Calculated properties

According to DFT (r2SCAN), a sulfur-for-nitrogen substitution in barium hydride nitride (Ba2NH) (P-3m1) (1 in 9) (remark: doubtful) has a total magnetization of the cell of 0.206 μB and a maximum local spin moment of 0.003 μB. According to DFT-PBEsol, an antimony-for-germanium substitution in GeMgO6Sc2 (R3) (14.3% Sb) has a total magnetization of the cell of 1 μB and a maximum local spin moment of 0.189 μB. At the AM05+U level, a zinc-for-bismuth substitution in Ba2BiO6Sb (R-3) (1 in 4) (remark: doubtful) shows a total magnetization of the cell of 0.007 μB and a maximum local spin moment of 0.000 μB. According to DFT (r2SCAN), a ruthenium-for-zinc substitution in gahnite (zinc aluminate) (1 in 4) has a total magnetization of the cell of 4 μB and a maximum local spin moment of 2.678 μB.